Sc4AlInN6 (space group Cmmm) was studied in MACE-MPA-0 (machine-learned potential), where its Voigt–Reuss–Hill shear modulus equals 133.2 GPa, its Young's modulus E in the Hill approximation equals 325.9 GPa and its Γ-point frequency of the computational cell's topmost phonon branch equals 601.1 cm^-1.

Mg6GaSb (space group Pmm2) was studied in r²SCAN, where its N(E) within ~0.4 eV of EF equals 0.406 states/eV per atom.